AuCu3-type TbTl3, (111)-oriented surface, 5.4 Å thick | DFT (PBEsol) (remark: not the ground state) | spin polarisation near the Fermi level -72.36 % | largest spin moment on one atom 5.696 μB
intermetallic VPd (Pnma), (110)-oriented surface, 5.9 Å thick | DFT (r2SCAN) (remark: doubtful) | spin polarisation near the Fermi level 11.55 % | largest spin moment on one atom 2.453 μB